First-principles data

DFT (r2SCAN) gives decohesion at a (111) layer of tungsten atoms substituting for copper in copper (Cu) (Fm$\bar{3}$m) (W coverage 4.52 atoms nm⁻² or 1 per 4 primitive 1×1 cells, no net cell charge, cleavage through a 2.06 Å interlayer gap) (remark: not checked against measurements) a relaxed cleavage energy (sum over both faces) of 3.39 J/m^2. DD-r²SCAN gives Se on O's site in α-quartz SiO2 (P3221) (net spin 1 μB at charge -1 and 0 μB at charge -2, in a metastable form at charge -2) (remark: one charge is never the lowest (negative U); it has rearranged away from the named sites; one vibration describes it poorly; such values missed their lab check) a Huang–Rhys factor in charge state -1, starting from the geometry of charge state -2 of 150, an effective phonon energy ħΩ in charge state -1, along the -1/-2 configuration coordinate of 20 meV, a Huang–Rhys factor in charge state -2, starting from the geometry of charge state -1 of 76, an effective phonon energy ħΩ in charge state -2, along the -1/-2 configuration coordinate of 21 meV and a PL FWHM (0 K, hole capture, initial charge -2) of 0.52 eV. hybrid DFT (HSE06) gives substitutional Cu on the Se site in freestanding 2H-MoSe$_{2}$ monolayer (remark: such sites, shapes and spins missed their lab check) a total magnetic moment (spin only) in charge state -1 of 2 Bohr magnetons, a minimum Cu–Mo distance for defect charge -1 of 2.61 Å and an atomic charge of Cu by Bader partitioning, total charge -1 of 0.04 e. DFT (PBEsol) predicts that the band of the Si-Si stretch of SiH2 bonded to Cl and Si (mixed with the motion of the slab's own bonds; one mode per cell) at the reacting site after the step SiH2Cl2(g) → SiH2Cl* + Cl* (at an adatom and the nearest rest atom (bare Si and bare Si)) on clean Si(111)-2×2 with adatoms (computational cell 1.5 nm² in area) (remark: the product may have lower forms) has an ω$_{harm}$ of 435 1/cm. ωB97M-V/SMD//B3LYP-D4 gives the first transition state in the aqueous cleavage of the Si-O bond of Si(OPO(OH)2)(OSiH3)2-OSiH3 (a cluster model of SiO2) by HF (3 further explicit waters, etchant at 1 mol/L, associative path; at this point: Si-F forms and H transfer) a WBI of the Si–O bond to the leaving group of 0.61, a central Si atomic charge (IAO) of 1.90 e, a q$_{IAO}$(leaving O) of -1.01 e and a Si-F WBO (bond being formed) of 0.25. r²SCAN+rVV10 gives wurtzite GaN with Y on 41.7% of the cation sites (stress-free, one quasi-random Ga28Y20N48 cell) (remark: not checked against measurements) a longitudinal acoustic velocity along c (open circuit) of 6.26 km/s. DFT (PBEsol) gives (La, Cl) co-doped rutile TiO$_{2}$ with 1 La replacing Ti and 1 Cl replacing O in 8 formula units (Imm2 symmetry, lowest in energy of the configurations tested, relaxed at zero stress) (remark: not checked against measurements) a calculated band gap of 2.46 eV. scalar-relativistic r²SCAN gives an isolated pair of neutral Co and Rh atoms (lowest electronic state found) a relative energy E$_{rel}$ of the second-lowest vs. the lowest electronic configuration found at 0.8 Å of 0.83 eV, a relative energy E$_{rel}$ of the second-lowest vs. the lowest electronic configuration found at 0.9 Å of 0.75 eV, a relative energy E$_{rel}$ of the second-lowest vs. the lowest electronic configuration found at 1 Å of 0.59 eV, a relative energy E$_{rel}$ of the second-lowest vs. the lowest electronic configuration found at 1.1 Å of 0.47 eV, a relative energy E$_{rel}$ of the second-lowest vs. the lowest electronic configuration found at 1.2 Å of 0.43 eV and a relative energy E$_{rel}$ of the second-lowest vs. the lowest electronic configuration found at 1.3 Å of 0.55 eV.